First-principles data

r2SCAN meta-GGA predicts that In₃PAs₂ [No. 44] (-0.8% isotropic strain within the (001) plane) has a distance from phosphorus to the furthest atom in its first coordination sphere of 2.570 Å and an ε⊥ (normal to the (001) plane) of 0.866 %.